According to LDA, InGa3S4Te2 (space group Cm) (remark: doubtful: it includes the strain energy of another functional's geometry) has a Ga2S2Te–In2S2Te mixing energy (I41md endmembers as reference) of 0.266 meV per atom.